## Mn5O6 (space group #5)
r²SCAN results
remark: the magnetic order is undecided
largest atomic moment: 3.82 μB
magnetisation: 0.00 T
lead of parallel spins over the best other order: -124.8 meV per magnetic atom

## Eu3S2F4 (space group I4/mmm)
GGA-PBE results
density: 6.29 g/cm³
energy above competing phases: -88 meV/atom
cohesive energy: 4.94 eV/atom
states at Fermi level: 1.52 per eV per atom

## Na5Ni3H12 (space group Im-3m)
GGA-PBE results
density: 2.83 g/cm³
energy above competing phases: 16 meV/atom
cohesive energy: 2.50 eV/atom
states at Fermi level: 0.11 per eV per atom

## MoNbTi (space group #31)
r²SCAN results
density: 7.83 g/cm³
cohesive energy: 5.64 eV/atom
states at Fermi level: 1.052 per eV per atom

## MnCa2O3Br (space group #63)
GGA-PBE results
largest atomic moment: 3.10 μB
magnetisation: 0.00 T
lead of parallel spins over the best other order: -4 meV per magnetic atom

## VNaN2 (space group #129)
r2SCAN+rVV10 results
shear modulus: 49.1 GPa
Young's modulus: 127 GPa

## ordered TlBr0.5Cl0.5 (space group #31)
HSE results
calculated band gap: 3.01 eV

## cubic cesium tin bromide (space group #221)
a fit to the RPA's screening (on r2SCAN's bands) results
inverse range of the screening: 1.03 Å⁻¹

## zeta-V4C3
GGA-PBE results
bulk modulus: 258 GPa

## WFeO4Br (space group #44)
r2SCAN+U+rVV10 results
density: 4.97 g/cm³
energy above competing phases: 76 meV/atom

## HfSeS (space group R3m)
DFT-LDA results
density: 7.02 g/cm³

## CoRbO2 (space group #14)
r2SCAN+U results
density: 4.16 g/cm³
measured: CoRbO2 (orthorhombic, Pbca): density = 4.46 g/cm³ (powder, directly measured, not X-ray density)

## iron antimonate (space group #109), element: Fe
PBEsol+U+V results
mean U by linear response: 6.35 eV
mean V to the ligands by linear response: 1.16 eV
d share of the valence-band top by PBEsol+U+V: 11 %

## Co3NiZnO8 (space group #160)
r2SCAN+U results
net moment: 0.00 μB/atom

## rubidium aluminate (space group #33)
GGA-PBE results
calculated least direct gap: 3.76 eV

## LiCuFe2S4 (space group Fmm2)
r²SCAN results
volume: 20.1 Å³/atom